bare anatase TiO2(001), etch step CCl4(g) → CCl3 (near the surface, with no covalent bond to it) + Cl (on 1 Ti), with the surface's Ti-O and Ti-O parted, where the CCl3 is held as a cation (CCl4 breaking its C-Cl bond), 1.28 nm² cell by r2SCAN+rVV10 (remark: the saddle may be that of another motion; the surface is metastable, as it has a lower form) => r(Cl-C) at the TS, bond broken 3.37 Å, lower bound on the magnitude of the transition-state imaginary frequency 48 cm⁻¹